compound; case; method; remark; E_rem, lowest value among the sites found, any ligands sourced from the surface [eV]
rearranged form of amorphous SiO2 with free OH, after adsorbing 5.5 HF per nm²; removal of one surface atom as SiF4(g), 1.45 nm² cell; r2SCAN+rVV10; "not checked against measurements; a rebuilt layer, which a real surface needn't reach; an upper bound; one patch of a glass that a learned potential made"; 0.97